Calculated properties

DD-r2SCAN + one-dimensional multiphonon theory with HSE06 coupling gives a vacancy of Cu in Cu2O (Pn-3m) (net spin 1 μB at charge 0 and 0 μB at charge -1, in a metastable form at charge 0) (remark: from an extrapolated curve; other routes probably dominate; such values missed their lab check badly, and real capture can be far faster) a direct multiphonon capture cross-section at 300 K (hole capture at charge -1) of 2.8e-17 cm². ωB97M-V/SMD//B3LYP-D4 gives aqueous Cd-Te scission with HBr as the etching species (Cd(OH)(H$_2$O)$_2$-TeH cluster for CdTe) (explicit solvation by 3 extra waters, 1 molar etchant in preassociated form, bond from metal to entering group formed first) (remark: this method missed its lab check; the metal has fewer neighbors than in many solids, so may react far more easily than its film; the metal may hold too few waters; ωB97M-V's barriers on metals are below measured ones) a gas-phase electronic part of the Gibbs energy barrier at 25 °C of 103.8 kJ/mol, a continuum solvation part of the Gibbs energy barrier at 25 °C of -46.6 kJ/mol, a zero-point part of the Gibbs energy barrier at 25 °C of -5.8 kJ/mol, a thermal enthalpy part of the Gibbs energy barrier at 25 °C of 1.2 kJ/mol and an entropic (-TΔS) part of the Gibbs energy barrier at 25 °C of -3.8 kJ/mol. r2SCAN predicts that an In atom (bonded to 5 O; 3.59 Å from the defect) at an O vacancy (charge 0; the missing O was bonded to 2 In and 2 Ga; nearest metals In at 1.9 Å, Ga at 1.9 Å, Ga at 2.4 Å, In at 2.4 Å and In at 3.6 Å) in amorphous In-Ga-Zn oxide (In:Ga:Zn = 2:3:1) (remark: not checked against measurements; a learned potential made the glass; with the core hole its sign may differ) has an initial-state In 1s binding-energy shift (relative to its element's mean in the defect-free film) of -0.42 eV and an initial-state In 1s binding-energy shift (relative to the same atom without the defect) of -0.09 eV. PBEsol on rescaled r2SCAN geometries predicts that I bound to the Al vacancy in Os-Al compound OsAl (Pm$\bar{3}$m) (remark: not checked against measurements; the lowest interstitial has a host atom off its site, which may take a high barrier to reach; the small cell strains the interstitial, raising its energy; the lone vacancy reconstructs, with one Os atom moved from its own site to a site of Al) has a log10 of the vacancies per host atom needed to trap half of the I (100 °C) of -115.4, a log10 of the vacancies per host atom needed to trap half of the I (400 °C) of -63.2 and a log10 of the vacancies per host atom needed to trap half of the I (800 °C) of -39.0. r2SCAN predicts that an O atom (bonded to 2 In and 2 Zn; 2.46 Å from the defect) at interstitial H (charge -1; as H on metal; nearest metals In at 1.8 Å, In at 2.1 Å, In at 2.4 Å, Zn at 3.0 Å and Zn at 3.1 Å) in amorphous InZnO_x (In/Zn = 2/1) (remark: not checked against measurements; a learned potential made the glass; usually not the lowest form at this charge; without the cell's charged background, about 0.2 eV higher per unit of positive charge; with the core hole its sign may differ) has an initial-state O 1s binding-energy shift (relative to its element's mean in the defect-free film) of -0.35 eV and an initial-state O 1s binding-energy shift (relative to the same atom without the defect) of -0.26 eV. HSE06 predicts that Ca incorporated on the La sublattice in rhombohedral LaAlO$_3$ (R$\bar{3}$c) (most favourable atomic arrangement for each defect charge) (remark: rough, as the host's stress is far from linear; not checked against measurements) has a lowest principal value of the elastic dipole (positive if it expands the crystal) (charge -1, Fermi level at the valence band top) of -2.6 eV, a middle principal value of the elastic dipole (positive if it expands the crystal) (charge -1, Fermi level at the valence band top) of -2.6 eV and a highest principal value of the elastic dipole (positive if it expands the crystal) (charge -1, Fermi level at the valence band top) of -1.8 eV. r2SCAN+rVV10//rev-vdW-DF2 gives C$_2$H$_2$* → 2 CH* on Rh(100) (remark: not checked against measurements) a reaction energy (each species adsorbed separately) of -0.67 eV. r2SCAN on r2SCAN+rVV10 geometries gives the adsorbed product of the step ZrCl4 → ZrCl3* + Cl* on Ge(100)-p(2×2) (clean, buckled dimers) (coverage 0.78 × 10¹⁴ cm⁻²) (remark: the product may have lower forms) a shift of the vacuum level by the adsorbate (relative to the adsorbate-free surface) of 0.74 eV. PBEsol gives the band of the bend of OH bonded to Hf and two Zr (the higher in wavenumber of 2 such; one mode per cell) at the reacting site after the step O-HfCl3* + H2O → O-HfCl2(OH)* + HCl (earlier: HfCl4 binds at O-H and loses Cl as HCl) on hydroxylated ($\bar{1}$11) surface of monoclinic ZrO$_2$ with 4.5 bridging OH groups per nm² (in-plane cell area of 1.3 nm²) (remark: such values missed their lab check in r2SCAN+rVV10; the product may have lower forms) a harmonic wavenumber of 833 cm-1. r2SCAN predicts that non-polar orthorhombic (Pbcn) HfO2 with Y on 12.5% of the cation sites, Ti on 6.25% of the cation sites and compensating vacancies on 3.12% of the O sites (stress-free, one quasi-random Hf26Y4Ti2O62 cell) (remark: not checked against measurements; the polar phase is strongly distorted) has an energy relative to the polar Pca21 phase of 74.2 meV per formula unit. rev-vdW-DF2 predicts that O$_3$* dissociation to O$_2$* and O* on the Ir(111) surface with 1.2 preadsorbed EtCp ligands per nm² (in-plane cell area 1.61 nm²) (remark: this method missed its lab check on clean surfaces' barriers; an adsorbed state may be short-lived; it may split as it lands; no saddle, as the path falls straight to the products) has an energy of the proposed path's top above the adsorbed reactant of 0.05 eV. ωB97M-V//r2SCAN+rVV10 predicts that the reaction La(tfac)* + Htfac(g) → La(tfac)2* + H* (on O) (tfac = trifluoroacetylacetonate) at a top La atom (originally bonded to 6 O) on clean h-La$_2$O$_3$(0001) (surface area of 1.20 nm² per cell) (remark: not checked against measurements; crowded by its periodic images) has a reaction energy of the ligand's uptake of -2.77 eV. PBEsol on rescaled r2SCAN geometries predicts that interstitial O in NiSi (Pnma) (under 1 bar of O2, if no compound forms) (remark: not checked against measurements) has a log10 of the solubility in O atoms per host atom (100 °C) of -6.1, a log10 of the solubility in O atoms per host atom (400 °C) of -5.6 and a log10 of the solubility in O atoms per host atom (800 °C) of -5.2. r2SCAN predicts that the recoil ejection of F from the surface of Cl-terminated Si(111) (initially one Cl per surface Si) with 7.8 Cl atoms per nm² replaced by F (T = 0 K, cell area A = 1.15 nm², outward recoil ⊥ surface, outermost F bound to 1 surface Si) (remark: Bader's method divides the host's own bonds unreliably) has a mean Bader charge of the Si bonded to it (before the kick) of 0.78 e. r2SCAN on HSE06 geometries predicts that a B–Li defect pair (B$_{Al}$–Li$_{Al}$) in wurtzite AlN (P6$_3$mc) (charge 0, spin 1, about C1 symmetry, nucleus: N with 3 Al at 1.89 to 1.90 Å and 1 Li at 2.27 Å, 3.46 Å from the atom with the most spin) has a quadrupole coupling eQVzz/h of ¹⁴N of 4.70 MHz and a net spin on the atom (in its Voronoi cell) of 0.651 electrons. r2SCAN predicts that a Cd–vacancy defect pair (Cd$_{Ga}$–v$_{Ga}$) in hexagonal GaN (N↑ − N↓ equivalent to 2 μB at q = -2 and 1 μB at q = -3) (remark: the pair isn't bound at some charges; such values missed their lab check) has an emission width at 0 K (hole capture at charge -3) of 0.30 eV. DD-r2SCAN predicts that a Nb–Si defect pair (Nb$_{Hf}$–Si$_{Hf}$) in monoclinic HfO$_2$ (N↑ − N↓ equivalent to 1 μB at q = -2 and 2 μB at q = -3) (remark: may be a broken-symmetry spin state; the pair isn't bound at some charges; the host also self-traps holes; such values missed their lab check) has a vertical emission energy if radiative (hole capture at charge -3) of 4.71 eV. binary-encounter-Bethe (BEB) theory on G0W0 levels//ωB97X-D3(BJ) predicts that gaseous Ru(C6H6)(C4H6) (name: (benzene)(butadiene)ruthenium) (remark: not checked against measurements) has a peak total electron-impact ionization cross section of 33.7 Å² and an electron energy at the peak of the ionization cross section of 70 eV. HSE06 on r2SCAN+rVV10 geometries predicts that scandium and vanadium co-doped o-HfO$_2$ (Pbcn), dopant contents 3.12% Sc and 3.12% V of cation sites (zero external stress, random alloy modelled by one Hf$_{30}$ScVO$_{64}$ SQS) (remark: not checked against measurements) has a highest filled level relative to the polar Pca21 phase's (aligned at the anions) of -0.38 eV and a lowest empty level relative to the polar Pca21 phase's (aligned at the anions) of 0.22 eV. HISS gives a Mg–H defect pair (Mg$_{Al}$–H$_{i}$) in α-Al$_2$O$_3$ (R$\bar{3}$c) (overall spin moment 1 μB when the defect charge is +1, 0 μB when it is 0, metastable arrangement when it is +1) (remark: one charge is never the lowest (negative U); such barriers missed their lab check, and real ones can be far lower) a classical capture barrier from the configuration-coordinate curves (hole capture at charge 0) of 0.13 eV. r2SCAN ΔSCF on r2SCAN+rVV10 geometries gives a Co atom (bonded to 4 C and Co, and to Si of the surface) of intact adsorbed Co2(CO)8 on bare CoSi$_2$(111) slab whose topmost trilayer is Si–Co–Si (coverage 0.91 × 10¹⁴ cm⁻²) (remark: its lab check passed, but had no case like this; at best metastable, as a reacted form is lower; less sure for a transition metal in a compound) a core-level Co 2p3/2 binding-energy shift (relative to the substrate's own line) of 1.85 eV, an initial-state part of the Co 2p3/2 shift (relative to the substrate's own line) of 1.83 eV and a final-state (screening) part of the Co 2p3/2 shift (relative to the substrate's own line) of 0.02 eV. rev-vdW-DF2 predicts that the reaction Ni(EtCp)2* → Ni(cyclo[C(CHCH3)CHCHCHCH])(EtCp)* + H* on Al/Ni-terminated NiAl(110) precovered with 7.3 CH3 per nm² (in-plane cell area 1.64 nm²) (remark: this method missed its lab check on clean surfaces' barriers) has an activation barrier from the adsorbed reactant of 1.11 eV, an energy of the transition state relative to the gas-phase reactant of 0.36 eV and an energy of the transition state less that on the clean surface, both relative to the gas of 0.53 eV. r2SCAN predicts that carbon substituting for oxygen together with added hydrogen near the amorphous SiO$_2$/amorphous InGaZnO$_4$ interface (d$_{int}$ = 2.5 Å (in a-InGaZnO$_4$, from interface #2)) (remark: one site in one model; includes a wider rearrangement of the stack; an unsure charge correction; the passivant doesn't stay bonded at the defect; not checked against measurements) has a binding energy (positive if bound) relative to interstitial H 6.0 Å into the amorphous InGaZnO4 (Fermi level at the VBM of amorphous InGaZnO4) of 0.54 eV and a binding energy (positive if bound) relative to interstitial H 6.0 Å into the amorphous InGaZnO4 (Fermi level at mid-gap of amorphous InGaZnO4) of 0.54 eV. DD-r2SCAN predicts that Mg on Si's site next to P on Si's site in β-Si3N4 (P63/m) (in its lowest form at each charge) (remark: the supercell may bias an open shell's anisotropy; not checked against measurements) has a lowest principal value of the elastic dipole (positive if it expands the crystal) (charge 0) of 7.6 eV, a middle principal value of the elastic dipole (positive if it expands the crystal) (charge 0) of 11.4 eV and a highest principal value of the elastic dipole (positive if it expands the crystal) (charge 0) of 12.9 eV. transition-state theory on PBEsol with r2SCAN+rVV10's prefactor gives a lone Bi adatom at a square-microfaceted A step on Re(0001) (remark: the same calculation in r2SCAN+rVV10 missed its lab check on barriers) a rate per path of hopping along the step's foot (25 °C) of 1.8 s⁻¹, a rate per path of hopping along the step's foot (100 °C) of 500 s⁻¹, a rate per path of hopping along the step's foot (250 °C) of 300000 s⁻¹ and a rate per path of hopping along the step's foot (400 °C) of 1e+07 s⁻¹. r2SCAN+rVV10 predicts that a 5-layer stack of MoSe2 in AbA CaC AbA BcB CaC stacking (sites lettered from the bottom, anions in capitals) (remark: not checked against measurements) has an interlayer binding energy (per interface) of 21.73 meV/Å². r2SCAN+rVV10 on rescaled PBEsol geometries predicts that the solute Mn on the (0001) surface of Ru (P63/mmc) (unreconstructed, with the A step (close-packed, with a square microfacet), on the vicinal (01-19) surface with terraces 10.5 Å wide on average, between A and B steps in turn, one Mn per 8.1 Å of step, with Mn as an adatom on the terrace, in an hcp hollow) (remark: this functional magnetizes the slab) has a magnetic moment of Mn of 4.1 μB. HSE06 on r2SCAN geometries gives a Ga atom (bonded to 4 O; 2.56 Å from the defect) at interstitial H (charge +1; as a hydroxyl; nearest metals Ga at 2.3 Å, Ga at 2.5 Å, In at 2.5 Å, Ga at 2.6 Å and Ga at 3.0 Å) in amorphous InGaO_x (In/Ga = 1/5) (remark: such values missed their lab check; a learned potential made the glass) a quadrupole coupling C_Q of ⁷¹Ga of -19.1 MHz. r2SCAN+rVV10 gives polar o-Hf$_{0.5}$Zr$_{0.5}$O$_2$ with 12.5% of the cations replaced by Gd and 3.12% of the O sites left vacant as compensation (epitaxial constraint: polar phase (111), biaxial strain 0%, orientation of lowest energy for this phase, 1 SQS, Hf$_{14}$Zr$_{14}$Gd$_4$O$_{62}$) a volume per cation site of 34.48 Å³ and a mean in-plane stress (positive if tensile) of 0.6 GPa. r2SCAN+rVV10 predicts that the polar Pca2₁ phase of Hf$_{0.5}$Zr$_{0.5}$O$_2$ with 12.5 cat.% Y and 6.25 cat.% W (0 GPa, one Hf$_{13}$Zr$_{13}$Y$_4$W$_2$O$_{64}$ quasirandom supercell, spatially uniform +P to −P switching, tetragonal pathway) has a mean travel of the anions relative to the cations of 0.539 Å and an effective charge of an anion over its travel of -1.95 e. B2GP-PLYP-D3(BJ)//ωB97X-D3(BJ) gives the gas-phase dissociative electron attachment e⁻ + WCl5(NiPr2) → WCl5⁻ + NiPr2 (remark: not checked against measurements) a thermochemical threshold energy at 0 K of -0.90 eV. HSE06 on r2SCAN+rVV10 geometries predicts that t-phase ZrO$_2$ (P42/nmc) with 12.5% Sc (cation-site basis) and 3.12% compensating O vacancies (O-site basis) (epitaxial constraint: polar phase (111), biaxial strain 0%, orientation of lowest energy for this phase, 1 SQS, Zr$_{28}$Sc$_4$O$_{62}$) (remark: not checked against measurements) has a calculated band gap (counting any defect levels) of 5.6 eV.